Simulation summary

With RPBE//rev-vdW-DF2, we obtain for Ru(PhEt)(chd) adsorbed on Ru(10-15) precovered with 11.8 H per nm² (1.69 nm² cell, PhEt: ethylbenzene, chd: 1,3-cyclohexadiene) (remark: the same calculation in rev-vdW-DF2 missed its lab check on clean surfaces; an adsorbate's ring lies on the surface, and has nearly left its metal; a bond is so stretched that an adsorbate may be little more than its pieces; an adsorbed state may be short-lived) a change in adsorption energy from the clean surface (positive if weaker) of 2.09 eV.
Calculations on C$_{2}$H$_{5}$/Rh(111) with 1.9 EtCp nm⁻² preadsorbed (lateral cell area: 1.57 nm²) with RPBE//rev-vdW-DF2 (remark: the same calculation in rev-vdW-DF2 missed its lab check on clean surfaces; the clean surface's cell may differ in width) yield a change in adsorption energy from the clean surface (positive if weaker) of -0.11 eV.
With RPBE//rev-vdW-DF2, we obtain for Ir(C$_{2}$H$_{4}$)$_{2}$(acac) adsorbed on Ir(111) precovered with 15.5 Zn per nm² (1.61 nm² cell, acac: acetylacetonate) (remark: the same calculation in rev-vdW-DF2 missed its lab check on clean surfaces; it may split as it lands; it binds differently on the clean surface) a change in adsorption energy from the clean surface (positive if weaker) of 0.12 eV.